Computed values

[r2SCAN+rVV10] vacancy-compensated Lu-doped HfO₂ (monoclinic, P21/c) with 6.25% Lu on cation sites and 1.56% vacancies on O sites, polar-phase (001) in-plane lattice, ε∥ = -2%, this phase in its lowest-energy epitaxial orientation, single quasirandom Hf₃₀Lu₂O₆₃ supercell: average transverse effective charge Z*T of Lu = 3.81 e, average transverse effective charge Z*T of Hf = 5.12 e, average transverse effective charge Z*T of O = -2.56 e